compound	space group	method	remark	result
Al2BaHfO6	I-42m, no. 121	r²SCAN	-	volume per atom 10.7 Å³ per atom
V4CuTe8	F-43m	HSE	-	electronic density of states near the Fermi level (within about 0.4 eV) 0.218 states/eV per atom; spin polarisation of the electronic states near the Fermi level -27.18 %; maximum site-projected spin moment 1.986 Bohr magnetons
HfSe8Si3	C2/m, no. 12	LDA	doubtful: it includes the strain energy of another functional's geometry	ΔEf -0.37 eV per atom
BaBi2MgOSr2	I4mm, no. 107	HSE	-	volume per atom 32.3 Å³ per atom